{"compound": "trigonal Se", "space_group": "P3221", "system": "neutral Se vacancy, 27-atom cell, from the pure elements", "method": "PBE+D3(BJ)", "remark": "doubtful", "E_form [eV]": 1.3}
{"compound": "orthorhombic SnHf2SiO8", "space_group": "No. 71", "system": "neutral tin-on-hafnium antisite, 36-atom cell, from the pure elements", "method": "PBEsol", "remark": "doubtful", "E_form [eV]": 5.7}
{"compound": "SnGeSi14", "space_group": "P-42m", "system": "neutral Sn interstitial, 32-atom cell, from the pure elements", "method": "RPBE", "remark": "doubtful: it includes the strain energy of another functional's geometry", "E_form [eV]": 4.4}
{"compound": "tetragonal Al3PAs2", "space_group": "No. 119", "system": "neutral phosphorus-on-aluminum antisite (next to 4 As), 30-atom cell, from the pure elements", "method": "PBEsol", "E_form [eV]": 2.6}
{"compound": "trigonal Hf2S3Se", "space_group": "No. 156", "system": "neutral sulfur self-interstitial, 24-atom cell, from the pure elements", "method": "AM05", "remark": "doubtful: it includes the strain energy of another functional's geometry", "E_form [eV]": 1.1}
{"compound": "hexagonal Zr5CuSn3", "space_group": "No. 193", "system": "neutral copper self-interstitial, 36-atom cell, from the pure elements", "method": "LDA", "remark": "doubtful: it includes the strain energy of another functional's geometry", "E_form [eV]": 1.4}
{"compound": "trigonal Bi6Te5Se", "space_group": "No. 156", "system": "neutral interstitial nitrogen atom, 36-atom cell, from the pure elements", "method": "PBE+D3(BJ)", "E_form [eV]": 2.4}
{"compound": "Cu2WP2Cl2", "system": "neutral chlorine-site vacancy in a sheet, 28-atom cell, from the pure elements", "method": "PET-OMat-S (machine-learned potential)", "remark": "doubtful: it relaxed to a cell whose proportions differ from the given one's by over 8%", "E_form [eV]": 2.7}
{"compound": "trigonal Cu2CdSnO4", "space_group": "No. 149", "system": "neutral oxygen-site vacancy (3-fold site), 24-atom cell, from the pure elements", "method": "PBEsol", "E_form [eV]": 3.4}
{"compound": "rhombohedral GaAl3AsSb3", "space_group": "No. 160", "system": "neutral arsenic-site vacancy, 32-atom cell, from the pure elements", "method": "r2SCAN", "E_form [eV]": 3.9}
{"compound": "trigonal W2S3Se", "space_group": "No. 156", "system": "neutral interstitial oxygen atom, 24-atom cell, from the pure elements", "method": "PBE+D3(BJ)", "E_form [eV]": 0.8}
{"compound": "FeB-type HfSi", "space_group": "Pnma", "system": "neutral O interstitial, 32-atom cell, Si-rich", "method": "PBEsol", "E_form [eV]": -1.8}
{"compound": "SiSn", "space_group": "R-3m", "system": "neutral Si vacancy (next to 4 Sn), 32-atom cell, Si-rich", "method": "SevenNet-0 (machine-learned potential)", "E_form [eV]": 0.5}
{"compound": "Ge5SiN8", "space_group": "F-43m", "system": "neutral N vacancy (next to 3 Ge and 1 Si), 28-atom cell, from the pure elements", "method": "r2SCAN", "remark": "doubtful: it includes the strain energy of another functional's geometry", "E_form [eV]": 3.9}
{"compound": "Ge3Si", "space_group": "P3m1", "system": "neutral Ge vacancy (site 6 of 6), 32-atom cell, Ge-rich", "method": "MS2", "remark": "doubtful", "E_form [eV]": 2.7}
{"compound": "GeSi3O8", "space_group": "Cmmm", "system": "neutral O vacancy (site 3 of 3), 24-atom cell, from the pure elements", "method": "SevenNet-0 (machine-learned potential)", "E_form [eV]": 6.9}